Calculated properties

[rVV10] tetragonal C1 Se2 (P4_2/mnm), 0.5 GPa, relaxed from P42/mnm: enthalpy relative to the Cmce structure = 31.11 meV/atom
[RPA@r²SCAN] cubic C1 O2 (Fm-3m), at a pressure of 6 GPa: enthalpy relative to the Cmce structure = 3628 meV/atom